amorphous SiO2 with 4.1 OH per nm², reaction O-[C6H15Si]* + HfCp(NMe2)3 → O-Hf(C5H5)(NMe2)2* + [C6H15Si]NMe2 (HfCp(NMe2)3 = (cyclopentadienyl)tris(dimethylamido)hafnium) at a full inhibitor layer of butyl(dimethylamino)dimethylsilane (bound by SiMe2(nBu)(NMe2) + H* → SiC6H15* + C2H7N; 2.1 per nm²), 1.45 nm² cell, gas at 10 Pa by transition-state theory on optB88-vdW//r2SCAN+rVV10 (remark: not checked against measurements; a higher saddle may lie on the way; from a constrained structure, not a true saddle; one patch of a glass that a learned potential made; the slab has a lower form; with estimated vibrations) => log10 of the rate constant of the reaction from the adsorbed state in s⁻¹ (250 °C) -20.1
amorphous Si₃N₄ with surface densities of 4.3 NH₂ and 4.3 NH per nm², reaction Mo(CO)6 → Mo(CO)5* + CO at a full inhibitor layer of pivalic acid (bound by tBuCOOH + NH2* → C5H9O2* + NH3; 3.4 per nm²), less one molecule per cell,, 1.16 nm² slab cell, gas phase at 10 Pa by transition-state theory on HSE06-D3(BJ)//r2SCAN+rVV10 (remark: not checked against measurements; its edge-sharing tetrahedra may be unusually reactive; one patch of a glass that a learned potential made; the slab has a lower form; with estimated vibrations) => log10 of the rate constant of the reaction from the adsorbed state in s⁻¹ (250 °C) -5.2